AgNiAuO4 [Imma] was studied in r²SCAN+U, where its average Ag Bader charge equals 0.80 e, its average Ni Bader charge equals 1.35 e, its average Au Bader charge equals 1.54 e and its average O Bader charge equals -0.92 e.

Au1 Ca3 Si3 [C2/m] was studied in r2SCAN, where its average Ca Bader charge equals 1.38 e, its average Au Bader charge equals -1.28 e and its average Si Bader charge equals -0.95 e.

Within r²SCAN+rVV10, Fr1 S4 Sb2 [P-1] is found to have an average Fr Bader charge of 0.83 e, an average Sb Bader charge of 1.21 e and an average S Bader charge of -0.81 e.

As2 H1 Li2 Mn2 [I4/mmm] was studied in r2SCAN, where its average Li Bader charge equals 0.89 e, its average Mn Bader charge equals 0.77 e, its average As Bader charge equals -1.37 e and its average H Bader charge equals -0.57 e.